First-principles data

gaseous VBr / ωB97M-V//PBE0-D3(BJ) / energy of the broken-symmetry triplet relative to the quintet: 55.3 kJ/mol
gaseous VF / ωB97M(2)//PBE0-D3(BJ) / energy of the broken-symmetry triplet relative to the quintet: 52.0 kJ/mol